Compound & Symmetry & Method & Formation energy [eV/atom] \\
\hline
GdBi3O6 & C2/c, no. 15 & r2SCAN & -1.89 \\